- Hf2Ag (Cmcm): MS2 (remark: doubtful: it includes the strain energy of another functional's geometry) enthalpy of formation 0.1 eV per atom
- PbCd2SSe2 (P-3m1): revPBE enthalpy of formation -0.5 eV per atom
- BiTaBr8 (P2/m): PET-OMat-S+D3(BJ) (machine-learned potential) enthalpy of formation -1.0 eV per atom
- ordered Sn0.5Ge0.5 (P6_3mc): DFT (PBEsol) enthalpy of formation 0.0 eV per atom
- Co3PdGeSi3 (Pm): r2SCAN meta-GGA (remark: doubtful: it includes the strain energy of another functional's geometry) enthalpy of formation -0.4 eV per atom
- ScB3N4 (P-6m2): rev-vdW-DF2 enthalpy of formation 0.1 eV per atom
- SnSi2CGe2 (Imm2): SevenNet-l3i5 (machine-learned potential) enthalpy of formation 0.2 eV per atom
- TaNb2W4Al (P4/mmm): MACE-MPA-0 (machine-learned potential) enthalpy of formation 0.0 eV per atom
- CdCl2 (P-4m2): DFT-LDA (remark: doubtful: it relaxed to a cell whose proportions differ from the given one's by over 8%) enthalpy of formation -1.3 eV per atom; vs observed: CdCl2 (C19, R-3m): formation enthalpy -391.5 kJ/mol (298.15 K)
- Li2NbOF5 (P3_1): DFT-LDA (remark: doubtful: it includes the strain energy of another functional's geometry) enthalpy of formation -3.2 eV per atom
- YTlGe (Cmcm): vdW-DF-cx (remark: doubtful: it includes the strain energy of another functional's geometry) enthalpy of formation -0.5 eV per atom
- InBN2 (R3m): DFT (PBEsol) enthalpy of formation 0.0 eV per atom